Simulation summary

r2SCAN meta-GGA gives Cl on O's site in amorphous InGaZnO4 (at an O site originally bonded to Ga at 1.83 Å, Zn at 1.93 Å, Zn at 1.96 Å, Fermi level at the conduction band minimum, against ½Cl2 and ½O2) (remark: a learned potential made the glass; not checked against measurements; one site in one model) a formation energy of the defect in the +1 charge state of 0.69 eV.
B2GP-PLYP-D3(BJ)//ωB97X-D3(BJ) predicts that the gas-phase dissociative electron attachment e⁻ + toluene → Ph⁻ + CH3 (remark: not checked against measurements) has a reaction threshold energy from thermochemistry at 0 K of 3.29 eV.
RPBE gives a substitutional antimony atom in face-centered cubic Ag (remark: the same calculation in PBEsol missed its lab check) a relaxation volume of 7.5 Å3, a rate of change of formation energy with (111) in-plane biaxial tensile strain of -40 meV/% and a strain derivative of the defect formation energy under uniaxial tension along [100] of -6 meV/%.
ωB97M-V/SMD//B3LYP-D4 predicts that the fourth transition state in the aqueous cleavage of the Si-N bond of Si(NH2)2F-NHSiH3 (a cluster model of silicon nitride) by HF2⁻ (4 further explicit waters, etchant at 1 mol/L, associative path; at this point: H transfer) has a Si-N Wiberg bond order (bond to the leaving group) of 0.52, an IAO partial charge of the central Si of 1.85 e and an intrinsic atomic orbital (IAO) charge of the departing nitrogen of -1.03 e.
PW6B95-D3(BJ)//ωB97X-D3(BJ) predicts that a reaction intermediate on the gas-phase addition pathway from MoO2Cl2 and HCHO to Mo(HCOO)(OH)Cl2 (singlet, whose only reacting bonds are the old H-C and the new C-O) (remark: not checked against measurements) has an enthalpy at 298 K with respect to the infinitely separated reactants of 3.6 kJ mol⁻¹.
r2SCAN+rVV10 gives ZrO2:Sn (Pca2₁, Sn on 12.5% of cation sites) (zero pressure, single Zr28Sn4O64 SQS realization, uniform (no nucleation or domain walls) switching via Pbcm with through-plane O displacement past the cations) (remark: not checked against measurements) a switching barrier Eb of 129.6 meV per formula unit, an energy difference between the reversed and initial states at fixed dopant positions of 0.3 meV per formula unit and a c-axis spontaneous polarization, half the polarization change on switching of 71.3 μC/cm².
ωB97M-V//ωB97X-D3(BJ) predicts that the vapor-phase ligand metathesis of GeH4 with Zn(C2H5)2 giving GeH3CH2CH3 and ZnH(C2H5) (remark: not checked against measurements) has a Δ‡H at 298 K (singlet PES, referenced to separated reactants) of 150.4 kJ mol⁻¹.
LAK + Boltzmann transport with a constant relaxation time predicts that Ni12P5 in I4/m, No. 87 (crystal structure from r2SCAN) (remark: the same calculation in r2SCAN missed its lab check on Hall coefficients for a constant mean free path) has a normal Hall coefficient at 295 K (low field along a, negative for n-type conduction) of 4.36 ×10⁻¹⁰ m³/C, a 295 K low-field ordinary Hall coefficient (B along c, electrons negative, holes positive) of 0.299 ×10⁻¹⁰ m³/C and a direction-averaged initial slope dρ_H/dB of the ordinary Hall resistivity at 295 K (negative if electron-like) of 3.01 ×10⁻¹⁰ m³/C.
B2GP-PLYP-D3(BJ)//ωB97X-D3(BJ) gives the gas-phase dissociative electron attachment e⁻ + 1-C6H12 → CH2CHCH2CH2CH2⁻ + CH3 (parent molecule: 1-hexene) (remark: not checked against measurements) a reaction threshold energy from thermochemistry at 0 K of 3.65 eV.
PBE0-D3(BJ)/SMD//B3LYP-D4 predicts that the aqueous-phase Ge–Ge cleavage reaction of GeF3-GeH3 (a cluster model for Ge) with F⁻ (3 additional explicit H₂O, etchant at 1 mol L⁻¹, alternative pathway (associative) rather than the lowest found) (remark: this method missed its lab check; rough, as a constrained structure stands in for a saddle; ωB97M-V's barriers for Ge and SiGe are far above those from measured etch rates) has a ΔG‡(25 °C, largest rise from reactants or any earlier minimum) of 139.5 kJ mol⁻¹.
ωB97M-V/C-PCM//B3LYP-D4 predicts that the reaction H2O + GeCl(OH)3 → HCl + Ge(OH)4 in aqueous solution (non-ionized species at 1 mol·L⁻¹ in pure water, solvent not modeled explicitly) (remark: checked against only a few measurements) has a reaction free energy at 25 °C of 21.9 kJ mol⁻¹.
HSE06 hybrid DFT gives a zirconium-for-magnesium substitution in periclase (MgO) (most favourable atomic arrangement for each defect charge) (remark: not checked against measurements) a variation in defect formation energy with Fermi level at the top of the valence band, charge state +2, isotropic volume change of -1.5% of 162 meV, a variation in defect formation energy with Fermi level at the top of the valence band, charge state +2, isotropic volume change of +1.5% of -155 meV, a formation energy relative to the unstrained crystal at -2% biaxial strain in the (001) plane, most stable orientation, defect charge +2, Fermi energy at the valence band edge of 411 meV, a formation energy relative to the unstrained crystal at +2% biaxial strain in the (001) plane, most stable orientation, defect charge +2, Fermi energy at the valence band edge of -216 meV, a formation enthalpy change of the defect in charge state +2 with uniaxial loading along [110] to -1% strain, preferred orientation, Fermi energy at the valence-band edge of 135 meV and a formation enthalpy change of the defect in charge state +2 with uniaxial loading along [110] to +1% strain, preferred orientation, Fermi energy at the valence-band edge of 23 meV.
GGA-PBEsol gives orthorhombic Pca2₁ HfO2 (+1% biaxially strained (001) film, homogeneous polarization reversal by polar/spacer layer interchange) (remark: not checked against measurements) a switching barrier Eb of 82.4 meV per formula unit and a c-axis spontaneous polarization, half the polarization change on switching of 51.1 μC/cm².
PBEsol + defect scattering theory predicts that Cl on Al's site in Al3Zr in I4/mmm (the 4e Al site, D023 structure) (remark: not checked against measurements) has a Δρ0,avg/c in the dilute limit of 23.6 μΩ cm per at.%.
rev-vdW-DF2//r2SCAN+rVV10 gives the reaction BuPO3H2 → O2P(OH)Bu* + H* (by O-H scission; BuPO3H2 = butylphosphonic acid) on hydroxylated m-ZrO2(-111) with 4.5 bridging OH/nm² (supercell area of 1.33 nm²) (remark: not checked against measurements; the product is barely a minimum) a reaction energy to the adsorbed products, relative to the separated reactants of -2.22 eV.
r2SCAN meta-GGA predicts that the carbon self-interstitial paired with a nitrogen interstitial defect in 4H-SiC in P63mc, No. 186 (4H polytype, charge -1, on the C site with 4 Si at 1.89 Å, atom: C with 2 C at 1.52 to 1.56 Å and 2 Si at 1.72 to 1.97 Å, part of the defect) has a ground-state q_Bader(C) of -1.29 e.
ωB97M-V//ωB97X-D3(BJ) predicts that the gas-phase dissociative ionization e⁻ + Mn(MeCp)(CO)3 → Mn(CO)3⁺ + MeCp + 2 e⁻ (remark: the double hybrid and the other functionals disagree) has a reaction threshold energy from thermochemistry at 0 K of 10.88 eV.
r2SCAN meta-GGA gives a Ga atom (with a share of the trapped electrons; neighbours O at 1.87, 1.91 and 1.95 Å; nearest metal Ga at 2.52 Å; 1.26 Å from the defect) at an O vacancy (charge 0; the missing O was bonded to 3 Ga; nearest metals Ga at 1.3 Å, Ga at 1.7 Å, Ga at 2.4 Å, Ga at 3.3 Å and Ga at 3.7 Å) in a-Ga2O3 (remark: not checked against measurements; a learned potential made the glass; with the core hole its sign may differ) a Ga 1s binding energy shift in the initial-state approximation, relative to the Ga mean in the pristine film of 0.14 eV and an initial-state ΔBE(Ga 1s) vs. the same atom without the defect of 0.29 eV.
GGA-PBEsol gives a single Ru adatom on Mo(110) with Mg in a quarter of its top layer (remark: the same calculation in r2SCAN+rVV10 missed its lab check on metal adatoms; the added element's arrangement is assumed) a ΔE_ads from the free atom (negative = exothermic) of -7.263 eV.
ωB97X-D3(BJ) gives gaseous BCl2(NSi2H6)⁺ (doublet, cation of: dichloro(disilylamino)borane) a B Hirshfeld charge of 0.22 e, a Hirshfeld charge on each Cl atom of 0.07 e, a Hirshfeld charge on the disilylamido ligand of 0.65 e, a net Hirshfeld spin population at the B site of 0.03, a Hirshfeld spin density on each chlorine atom of 0.05 and a Hirshfeld spin population on the disilylamido ligand of 0.87.
r2SCAN+rVV10 on r2SCAN geometries predicts that an excess Co atom in non-crystalline HfSiO4 (EF = Eg/2 above the VBM) (remark: not checked against measurements; a learned potential made the glass) has a lowest-energy charge state of 2 e.
r2SCAN on r2SCAN+rVV10 geometries gives 2H-MoSe2 (space group P63/mmc) with As replacing 1.56% of the Se atoms (5.0×10²⁰ cm⁻³) (bulk layered host at its undoped r2SCAN+rVV10 lattice constants, regularly spaced neutral dopants, without spin-orbit effects) (remark: the same calculation in HSE06 missed its lab check) an optical effective mass along c of the undoped host in the rigid-band approximation at the same hole concentration of 1.41 m0 and an optical effective mass in the plane normal to c of the pure host with the Fermi level rigidly shifted to give the same hole density of 0.870 m0.
r2SCAN+rVV10 gives a free-standing wurtzite (P6_3mc) AlN(10-10) slab with 7 cation layers (pristine surface) (remark: not checked against measurements) a polar displacement at the film centre normalised to bulk, projected on the bulk polarisation direction of 100 %, a magnitude of the lateral cation–anion polar displacement at the film's mid-thickness of 0.590 Å and a magnitude of the out-of-plane cation–anion polar displacement at the film center of 0.000 Å.
GGA-PBEsol gives an aluminum-for-molybdenum substitution in MoSi2 in I4/mmm, No. 139 (remark: not checked against measurements; may not be converged with the cell's size) a formation energy relative to the most stable Al site in the extreme Mo-rich limit, where a native defect has zero formation energy of 7.14 eV, a formation energy relative to the most stable Al site in the extreme Si-rich limit, where a native defect has zero formation energy of 0.00 eV and a relative formation energy of Al (most stable site = 0) at chemical potentials midway between the two limits of 2.82 eV.
r2SCAN meta-GGA predicts that a Zn atom (bonded to 4 O; 3.10 Å from the defect) at an O vacancy (charge 0; the missing O was bonded to 1 Ga and 2 Zn; nearest metals Zn at 1.3 Å, Ga at 1.8 Å, Zn at 2.8 Å, Ga at 3.0 Å and Zn at 3.1 Å) in amorphous Ga-Zn oxide (Ga:Zn = 2:1) (remark: not checked against measurements; a learned potential made the glass; includes a lasting rearrangement of the glass; with the core hole its sign may differ) has a Zn 1s binding energy shift in the initial-state approximation, relative to the Zn mean in the pristine film of 0.45 eV and an initial-state ΔBE(Zn 1s) vs. the same atom without the defect of -0.01 eV.
r2SCAN+rVV10 predicts that the reaction O-H* + ZrCl4 → O-ZrCl3* + HCl on a-SiO2 with an OH site density of 4.1 sites/nm² (supercell area of 1.45 nm²) (remark: this method missed its lab check on barriers; one patch of a glass that a learned potential made; the slab has a lower form) has a transition-state energy relative to the adsorbed state of 0.61 eV and a TS energy relative to separated reactants of -0.69 eV.
CCSD(T)//ωB97X-D3(BJ) predicts that the gas-phase dissociative ionization e⁻ + InMe(tBu) → In(tBu)⁺ + CH3 + 2 e⁻ (remark: not checked against measurements) has a reaction threshold energy from thermochemistry at 0 K of 7.63 eV.
transition-state theory on rev-vdW-DF2//r2SCAN+rVV10 predicts that MoO2Cl2 adsorbed on a full inhibitor layer of acetylacetone (enol) (bound by Hacac → C5H7O2* + ½ H2; 2.7 per nm²) on clean W(110) (A = 1.48 nm², P = 10 Pa) (remark: not checked against measurements; it binds more strongly between the inhibitors; with estimated vibrations) has a log10 θeq of the intact molecule at 400 °C, neglecting reactions of -9.5.
r2SCAN+rVV10 gives perovskite SrTiO3:Zr (1 Zr_Ti per 4 f.u.) ((001) layer lattice-matched to SrMoO3 by in-plane strain, P1 symmetry) (remark: not checked against measurements; for one orientation of the dopants) a maximum oxygen offset with respect to its site in the ideal structure of 0.36 Å.
harmonic transition-state theory on RPBE//rev-vdW-DF2 predicts that the elementary step Mo(OH)* + H* → Mo* + H2O* on Mo3Si(110) with Si termination (remark: the saddle is only one stage's, and another may be higher; DFT didn't follow the whole path) has a log10 of the forward rate constant in s⁻¹ at 200 °C, per site at unit coverages of -4.5, a log10 of the forward rate constant in s⁻¹ at 300 °C, per site at unit coverages of -1.5, a log10 of the forward rate constant in s⁻¹ at 400 °C, per site at unit coverages of 0.6 and a common logarithm of the rate constant of the back reaction in s⁻¹ per site, at 300 °C and unit coverages of 7.2.
LAK on r2SCAN geometries gives a Zn atom (bonded to 4 O at 1.94 to 2.02 Å) in In-Ga-Zn oxide (amorphous, 2:1:3 metal atomic ratio) (quenched structure 1, no defects) (remark: such values missed their lab check; a learned potential made the glass; the sign means little, as η is near 1) a C_Q(⁶⁷Zn) of 13.5 MHz.
ωB97X-D3(BJ) gives gaseous Mo(CO)(NH3) (name: ammine(carbonyl)molybdenum) a R_Mo–C of 1.968 Å, a R_Mo–N of 2.334 Å and a C–Mo–N valence angle of 180 degrees.